We ran DD-PBE0 on HSE06 geometries on the O vacancy (V(O)) in low quartz (silicon dioxide) (charge +1, spin 1/2, about C1 symmetry, nucleus: O with 2 Si at 1.61 to 1.62 Å, 1.62 Å from the atom with the most spin, the highest in isotropic coupling's size of 3 such) (remark: this charge is never the stable one) and found that its ¹⁷O isotropic hyperfine coupling constant is -94.1 MHz, its anisotropic ¹⁷O hyperfine coupling constant b (A∥ = a + 2b) is -8.14 MHz, its e²qQ/h for ¹⁷O is -5.47 MHz and its local spin population from Voronoi analysis is 0.059 electrons.

We ran r²SCAN on HSE06 geometries on interstitial H next to interstitial H in HfO2 in Pca21 (charge +1, spin 1/2, about C1 symmetry, nucleus: O with 4 Hf at 2.11 to 2.29 Å, 2.66 Å from the atom with the most spin) (remark: this charge is never the stable one; the electron may be partly the host's own; in a test radical the isotropic part was over 25% off the all-electron value) and found that its ¹⁷O isotropic hyperfine coupling constant is -23.7 MHz and its anisotropic ¹⁷O hyperfine coupling constant b (A∥ = a + 2b) is -8.61 MHz.